Calculated properties

CuAgAu2In2Al2Te8 (C2) by DFT-PBEsol → average volume per atom 30.4 Å^3/atom
NbTi2Mg (#123), Zr-for-Ti substitution, sublattice concentration 1/16 by r2SCAN+SOC → density of electronic states g(E) within roughly 0.4 eV on either side of the Fermi level 1.231 states/eV per atom